DFT results

RuH$_2$(PF$_3$)$_4$* → RuH(PF$_3$)$_4$* + H* step on Al-terminated RuAl(100) at a CH$_3$ precoverage of 2.5 nm⁻², periodic surface cell of 1.61 square nanometres
functional: harmonic transition-state theory on rev-vdW-DF2
remark: this method missed its lab check on clean surfaces' barriers; an adsorbed state may be short-lived; only an estimate, as no saddle converged; may be too fast, as any rise to the separated fragments isn't counted
log10 of the forward rate constant in s⁻¹ at 200 °C: 12.3
log10 of the forward rate constant in s⁻¹ at 300 °C: 12.4
log10 of the forward rate constant in s⁻¹ at 400 °C: 12.4